Computed values

LDA on r2SCAN+rVV10 geometries gives a freestanding HfO2 membrane with (011) faces and 8 cation layers, derived from the antipolar orthorhombic Pbca polymorph (indexed with a = 10.0 Å, b = 5.2 Å, c = 5.0 Å, coverage of 6 H2O per 72 Å² on each surface) (remark: not checked against measurements) an energy relative to the bulk monoclinic (P21/c) phase and free H2O at 0 K of -108.6 meV per cation and an energy of the crystal that it was cut from relative to the bulk monoclinic (P21/c) phase of 28.9 meV per cation. PBEsol on r2SCAN+rVV10 geometries predicts that a free-standing (011) film of 8 cation layers cut from antipolar orthorhombic (Pbca) Hf0.5Zr0.5O2 (indexed on a 10.0 × 5.2 × 5.1 Å cell, Hf and Zr in alternate planes, with 6 H2O taken up on each face per 73 Å² cell) (remark: not checked against measurements) has an energy relative to the bulk monoclinic (P21/c) phase and free H2O at 0 K of -23.9 meV per cation and an energy of the crystal that it was cut from relative to the bulk monoclinic (P21/c) phase of 40.9 meV per cation.